Q: What does CCSD(T)//ωB97X-D3(BJ) give for the gas-phase dissociative ionization e⁻ + GaMe2(iPr) → GaMe2 + iPr⁺ + 2 e⁻ (remark: not checked against measurements)?
A: The 0 K thermochemical threshold energy is 10.33 eV.

Task: estimate the r²SCAN-D4//ωB97X-D3(BJ) result for the gas-phase ion-pair formation e⁻ + TiCpMe2 → TiCpMe⁺ + CH3⁻ + e⁻ (remark: not checked against measurements).
Answer: 0 K thermochemical threshold energy 8.67 eV

Task: estimate the CCSD(T)//ωB97X-D3(BJ) result for the electron-impact fragmentation of MgFCl gas into the cation MgF⁺ and the atomic anion Cl⁻ (remark: not checked against measurements).
Answer: 0 K thermochemical threshold energy 9.01 eV

Task: estimate the r²SCAN-D4//ωB97X-D3(BJ) result for the gas-phase dissociative ionization e⁻ + MoO2(OMe) → MoO2⁺ + OCH3 + 2 e⁻ (remark: not checked against measurements).
Answer: 0 K thermochemical threshold energy 12.99 eV

Q: What does B2GP-PLYP-D3(BJ)//ωB97X-D3(BJ) give for the gas-phase ion-pair formation e⁻ + AlCpCl2 → AlCpCl⁺ + Cl⁻ + e⁻ (remark: not checked against measurements)?
A: The 0 K thermochemical threshold energy is 7.14 eV.

Q: What does CCSD(T)//ωB97X-D3(BJ) give for the appearance of Cl⁺ from gaseous ScCl3(CO) under electron impact (co-products: ScCl2(CO) + 2 e⁻) (remark: not checked against measurements)?
A: The 0 K thermochemical threshold energy is 17.99 eV.

Q: What does CCSD(T)//ωB97X-D3(BJ) give for the gas-phase dissociative electron attachment e⁻ + SiF2(NHMe) → SiF2 + NHMe⁻ (remark: not checked against measurements)?
A: The 0 K thermochemical threshold energy is 1.84 eV.

Task: estimate the ωB97M-V//ωB97X-D3(BJ) result for the gas-phase ion-pair formation e⁻ + Ir(thd) → Ir⁻ + thd⁺ (rearranged) + e⁻ (thd: 2,2,6,6-tetramethyl-3,5-heptanedionato) (remark: not checked against measurements).
Answer: 0 K thermochemical threshold energy 7.84 eV

Q: What does B2GP-PLYP-D3(BJ)//ωB97X-D3(BJ) give for gas-phase CO⁺ formation via e⁻ + TaF5(CO) → TaF5 + CO⁺ + 2e⁻ (remark: not checked against measurements)?
A: The 0 K thermochemical threshold energy is 14.47 eV.

Task: estimate the B2GP-PLYP-D3(BJ)//ωB97X-D3(BJ) result for the gas-phase ion-pair formation e⁻ + CoCp(CO)2 → Co(CO)2⁺ + Cp⁻ + e⁻ (remark: not checked against measurements).
Answer: 0 K thermochemical threshold energy 9.74 eV

Q: What does B2GP-PLYP-D3(BJ)//ωB97X-D3(BJ) give for the gas-phase dissociative ionization e⁻ + Ta(NtBu)H3 → TaH3 + NtBu⁺ (rearranged) + 2 e⁻ (remark: not checked against measurements)?
A: The 0 K thermochemical threshold energy is 13.00 eV.

Task: estimate the B2GP-PLYP-D3(BJ)//ωB97X-D3(BJ) result for the gas-phase dissociative electron attachment e⁻ + BCl2(NEt2) → BCl(NEt2)⁻ + Cl (remark: not checked against measurements).
Answer: 0 K thermochemical threshold energy 4.65 eV